{"formula": "Ti diffusion along the coincidence interface of Ru(0001) with Ta-terminated WC-type TaN(0001)", "case": "matched at 16:13 surface cells, rotated by 13.9°, TaN strained by 2.2% and 2.2%", "xc": "r2SCAN", "remark": "this method missed its lab check; an idealized interface", "energy of substitutional Ti relative to the lowest-energy Ti configuration there [eV]": 0.00, "energy of substitutional Ti paired with an Ru-site vacancy, relative to the lowest-energy Ti state there [eV]": 1.35}